Calculated properties

Compound, Space group, Case, Theory, Remark, Result
TiN (titanium nitride), #225, "type A step edge (close-packed, square-microfaceted) on the titanium-terminated (111) face, step one layer high on vicinal (112) (terraces 6.9 Å), unreconstructed, termination second lowest in PBEsol energy at midway chemical potentials, lowest-coordinated atom Ti with 3 neighbours, 0.33 more N atoms per period than bulk and terraces", LDA on rescaled PBEsol geometries, such dipoles came out smaller than the few measured ones, step dipole moment per period (positive if it lowers the work function) 0.409 D
"V_O+H near the SiO2/Si0.75Ge0.25(001) interface, with the Si0.75Ge0.25 strained to Si", -, "z = 1.8 Å into amorphous SiO2, with z = 0 at interface 1", r²SCAN, one site in one model; not checked against measurements, binding energy (positive if bound) relative to a free H atom (Fermi level at the VBM of Si0.75Ge0.25) 1.93 eV
gas-phase dissociative ionization e⁻ + TeCl(OtBu) → TeCl + OtBu⁺ (rearranged) + 2 e⁻, -, -, r2SCAN-D4//ωB97X-D3(BJ), not checked against measurements, thermochemical threshold energy at 0 K 8.11 eV
(111) face of bare nickel, -, "ordered monolayer of the phosphonic acid C11H26NO3P (R-PO(OH)2 → RPO3H* + ½ H2, R = 11-aminoundecyl)", rev-vdW-DF2, "not checked against measurements; a small difference, which magnifies errors", "reaction energy per added molecule (on going from 3.21 to 3.85 per nm², negative if favourable) -2.0 eV; reaction energy per added molecule (on going from 3.85 to 4.81 per nm², negative if favourable) -2.8 eV"
bixbyite yttrium oxide, -, "Al_Y–Hf_Y pair, charge 0, spin 1/2, on the Y site with 6 O at a mean 2.28 Å and the Y site with 6 O at a mean 2.28 Å, about C1 symmetry, nucleus: O with 1 Hf at 2.08 Å and 3 Y at 2.27 to 2.33 Å, 4.16 Å from the atom with the most spin", HSE06, -, isotropic ¹⁷O hyperfine coupling a -14.4 MHz; axial ¹⁷O hyperfine coupling b (A∥ = a + 2b) -2.41 MHz; quadrupole coupling eQVzz/h of ¹⁷O -0.88 MHz; field-gradient asymmetry η 0.51; net spin on the atom (in its Voronoi cell) 0.054 electrons; net s spin on the atom (in its PAW sphere) 0.002 electrons
interstitial H atom near the interface of an Al2O3 layer on Ge(001), -, "0.0 Å into the amorphous Al2O3 from interface 2, the lower (001) face of Ge against Al2O3, bonded to 1 O at charge +1, bonded to 1 Ge at charge -1, Fermi level at the VBM of Ge, against H2 molecules", r²SCAN, one site in one model; not checked against measurements, formation energy (charge +1) -0.42 eV
"NiI_ads → Ni_ads + I_ads on NiAl(100), Al-terminated", -, -, harmonic transition-state theory on rev-vdW-DF2, this method missed its lab check on barriers, "log10 of the forward rate constant in s⁻¹ (200 °C) 9.2; log10 of the forward rate constant in s⁻¹ (300 °C) 9.7; log10 of the forward rate constant in s⁻¹ (400 °C) 10.1; log10 of the backward rate constant in s⁻¹ (300 °C, per site at unit coverages) 10.6"
the reaction ScCp2Cl* → ScCp2* + Cl* on Al/Sc-terminated Al3Sc(111) precovered with 10.3 H per nm², -, 2.03 nm² cell, harmonic transition-state theory on rev-vdW-DF2, "this method missed its lab check on clean surfaces' barriers; any barrier to entering the layer is left out; may be too fast, as any rise to the separated fragments isn't counted", "log10 of the reaction probability per collision from the gas (300 °C, if the layer doesn't block it) -0.9"
wurtzite aluminum nitride, -, "Be_Al–Ti_Al pair, most stable configuration of each charge state", r²SCAN, not checked against measurements, "lowest principal value of the elastic dipole (positive if it expands the crystal) (charge -1, Fermi level at the valence band top) -9.1 eV; middle principal value of the elastic dipole (positive if it expands the crystal) (charge -1, Fermi level at the valence band top) 5.4 eV; highest principal value of the elastic dipole (positive if it expands the crystal) (charge -1, Fermi level at the valence band top) 7.0 eV"
Co substituting for Zr in free-standing monolayer 1T-ZrSe2, -, -, rev-vdW-DF2, such values missed their lab check, transition level above valence band (-1/-2) 1.35 eV; transition level below conduction band (-1/-2) -0.89 eV; transition level relative to the vacuum level (-1/-2) -4.41 eV
"thermal ALD of Ir on Ir(211) from Ir(hfac)(CO)2, then O2, then H2", -, "doses: 10 Pa for 2 s then 100 Pa for 10 s then 100 Pa for 10 s, with 5 s purges, hfac: hexafluoroacetylacetonate", a mean-field microkinetic model on r2SCAN+rVV10//rev-vdW-DF2 (worse than guessing on published processes), "this model missed its lab check; every site acts as a step edge in the model; the precursor already loosens a ligand as it lands; the model has no sink for the precursor's carbon, so any that stays limits growth", lowest temperature of the ALD window (scanned from 50 to 400 °C) 125 °C
an extra Ir atom in silicon-rich hydrogenated amorphous silicon nitride (SiN:H) with 13% H, -, "charge +1, Fermi level at mid-gap, mean over cells' lowest sites", DD-PBE0 on r2SCAN geometries, not checked against measurements; the glass is a bond-switching model; the glass settled further in some cells, solution energy (against a free Ir atom) -5.93 eV
isolated Nb atom adsorbed at the B-type ledge of Ti(0001) (triangular microfacet geometry), -, -, PBEsol, "the same calculation in r2SCAN+rVV10 missed its lab check on metal adatoms; the program warned about an electronic state; one such structure, met by chance", "adsorption energy from the free atom, once it has entered or rearranged the surface -7.405 eV"
shorted MIM capacitor with a wurtzite Al0.86Sc0.14N(0001) dielectric and Ni(111) electrodes, -, "thickness 8 cation layers, zigzag-chain ordering of the minority cation, fcc-Ni strained to the film's in-plane lattice, single domain, abrupt interfaces, P pointing from the first layer to the last", r2SCAN+rVV10, not checked against measurements, mean cation Bader charge in cation plane 1 2.31 e; mean cation Bader charge in cation plane 2 2.32 e; mean cation Bader charge in cation plane 3 2.32 e; mean cation Bader charge in cation plane 4 2.32 e; mean cation Bader charge in cation plane 5 2.32 e; mean cation Bader charge in cation plane 6 2.32 e
bare rutile SnO2(110), -, "ordered monolayer of the alcohol C18H38O (R-OH → RO* + H*, R = octadecyl, H* on a surface anion)", optB88-vdW on rev-vdW-DF2 geometries, "this kind of calculation missed its lab check; sensitive to the slab's thickness; at one density or more, protons moved, so the layer isn't quite the equation's product", "packing density with the lowest energy per molecule (out of 2.33, 3.11 and 4.66) 2.33 molecules/nm²"
antipolar orthorhombic (Pbca) HfO2 with Gd on 6.25% of the cation sites and compensating vacancies on 1.56% of the O sites, -, "clamped to the polar phase's (111) plane at -2% biaxial strain, in its own lowest orientation, one quasi-random Hf30Gd2O63 cell", PBEsol, not checked against measurements, shortest edge of the pseudocubic cell 4.998 Å; middle edge of the pseudocubic cell 5.039 Å; longest edge of the pseudocubic cell 5.187 Å